Simulation summary

r2SCAN+rVV10 run on scheelite SrWO4 (space group I41/a), (001) surface finished: ionization potential = 7.50 eV
HSEsol run on MgAl2C2 (magnesium aluminum carbide) (space group No. 137) finished: theoretical least direct gap = 1.49 eV, density = 2.84 g/cm³, energy above competing phases = 76 meV/atom